Nb3SI3Cl4 in P3m1, no. 156
functional: r²SCAN+rVV10
E_form: -1.25 eV per atom

intermetallic ZnGa3 in P4/mmm, no. 123
functional: DFT-r2SCAN
E_form: 0.12 eV per atom

Tl2VF6 in C2/m
functional: r²SCAN+U
E_form: -2.64 eV per atom

mercury palladium neptunium oxide (Hg2PdNpO6) in C2/m, no. 12
functional: DFT-r2SCAN
E_form: -1.44 eV per atom